Calculated properties

CaZnAsF [P4/nmm]
functional: r²SCAN with spin–orbit coupling
undoped Seebeck coefficient at 900 K: -174 μV K⁻¹

Cs<sub>3</sub>Rh<sub>2</sub>F<sub>9</sub> [P6<sub>3</sub>/mmc], at 300 K
functional: r2SCAN
lattice thermal conductivity (k<sub>L</sub>): 0.59 W m-1 K-1
phonon thermal conductivity of the isotopically pure crystal: 0.59 W m-1 K-1
lattice thermal conductivity κ<sub>L</sub> for 100 nm grains: 0.53 W m-1 K-1
thermal diffusivity α (lattice only): 0.33 mm²/s
C<sub>V</sub>/V: 1.82 MJ/(m³ K)
anharmonic phonon linewidth as a percentage of phonon frequency (weighted by heat capacity): 6.6